Task: estimate the r2SCAN result for FeMo5Co (space group Amm2) (remark: doubtful: the cell and its end members may not have kept one structure).
Answer: E_mix (ref. Fe6Co and Mo6Co, both I4/mmm) 110.6 meV/atom